DFT results

ordered Na₂Se₀.₂₅S₀.₇₅ [Pm3̄m] / DFT-PBEsol / bulk modulus: 29 GPa